Simulation summary

chlorine impurity at the Σ5 (210)[001] symmetric tilt boundary in fcc copper (substituting for Cu, 1.17 solute atoms per nm²) was studied in r2SCAN meta-GGA, where its minimum Cl–Cu separation equals 2.21 Å, its QTAIM (Bader) atomic charge of the Cl solute equals -0.62 e and its segregation-induced normal expansion of the grain boundary, relative to the undecorated boundary equals 0.11 Å.